Simulation summary

1. Pt2ZrSe6 (C2/m, #12), -1.2% biaxial strain in the (001) plane: r2SCAN+D3(BJ) volume per atom 22.5 Å^3/atom